r2SCAN+rVV10 predicts that PtScLa (P4/nmm, No. 129) has a G of 13 GPa and an E-modulus of 37 GPa.

GW (G0W0@r2SCAN) gives ordered ZnSe0.875S0.125 (F-43m, No. 216) (start: r²SCAN) a calculated band-gap energy of 2.66 eV.

r2SCAN+rVV10 gives SnBeCu2Te4 (I-42m, No. 121) an average volume per atom of 26.6 Å³ per atom.

the study of doping limits (r2SCAN+rVV10, against HSE06's band edges) gives La12Sn5Se28 (P1) an n-type Fermi-level limit below EC of 0.11 eV and a p-type doping limit relative to the valence band maximum of 0.70 eV.

r²SCAN gives BaIrO5 (P-1) an average volume per atom of 13.8 Å³ per atom.

r2SCAN with spin-orbit coupling predicts that Ga2HgTe2 (R-3m, No. 166) has a relative weight of the Rashba component in the r2SCAN conduction-band-edge spin texture of 0.00 % and a ΔE_valley (VBM, r2SCAN) of 0.000 meV.

r2SCAN+rVV10 predicts that YAlSe3 (P21/c) has a calculated band-gap energy of 2.21 eV.

r2SCAN+U, scaled to measurement predicts that α-zinc metaphosphate (C2/c, No. 15) has a Mn²⁺ luminescence energy from r2SCAN+U of 1.96 eV.

r²SCAN gives PbZr4C2 (Cmcm, No. 63) an average volume per atom of 17.6 Å³ per atom.

r²SCAN predicts that the (170) facet of CuZr2Ge4 (Cmcm, No. 63) has a surface formation energy of 1.44 J m⁻².

r²SCAN gives Ni25Si9 (P3, No. 143) (spin-unpolarized) an average volume per atom of 10.6 Å³ per atom.

HSE06 gives Ga3LaCaO7 (Cmm2, No. 35) a calculated smallest valence-to-conduction band separation at the same k-point of 5.03 eV, a calculated electronic band gap Eg with SOC included of 5.03 eV, a calculated density of 4.96 g/cc and an energy relative to competing phases of 6 meV per atom.

HSE06+D3 gives AlS (aluminum monosulfide) (P6_3/mmc, No. 194) a calculated smallest valence-to-conduction band separation at the same k-point of 3.11 eV, a calculated density of 2.35 g/cc and an energy relative to competing phases of 77 meV per atom.

r²SCAN gives AlFe2Y (P6_3/mmc, No. 194) a ΔEf of -0.19 eV atom⁻¹.

r²SCAN predicts that Gd7TmMo12O48 (Cm) (remark: 4f moments left out; the magnetic order is undecided) has a maximum local magnetic moment of 6.86 μB, a magnetization of 0.07 T and a lowest energy among non-FM spin configurations, referenced to FM of 0.0 meV per magnetic atom.

r²SCAN gives the (10-11) surface of Sr3MgTa2O9 (P-3m1) a surface formation energy of 1.34 J m⁻².